Simulation summary

Task: estimate the PBEsol result for ScPb2TaO6 (space group Amm2) (+2.4% biaxial strain in the (010) plane).
Answer: maximum first-shell Sc–neighbour separation r_max 2.198 Å and perpendicular strain ε⊥ along the (010) normal -1.518 %

Task: estimate the PET-OMAD-S (machine-learned potential) result for PdAu (space group R-3m) (+2.4% uniaxial strain along [1-100]).
Answer: E_strained − E_unstrained 3.064 meV per atom and uniaxial normal stress (compression negative) 2.590 GPa

Q: What does r2SCAN give for LiPt (space group Pm-3m)?
A: The bulk modulus is 122 GPa.

Q: What does rev-vdW-DF2 give for CoGe (space group R-3m) (+0.5% biaxial strain in the (11-20) plane)?
A: The magnetization M is 0.11 μB/atom.